First-principles data

According to r2SCAN+rVV10, Ag3Sn4Se8 (C2/m, #12) has a mean Bader charge (Ag) of 0.40 e, a mean Bader charge (Sn) of 1.14 e and a mean Bader charge (Se) of -0.72 e.